AuCd-type NbPt, (100)-oriented surface, 9.2 Å film / HSE06 / work function φ: 4.67 eV
Sc5Pd4Al, thin (101)-oriented layer, about 10 Å thick ({510} on the underlying cubic axes) / LDA / work function φ: 3.48 eV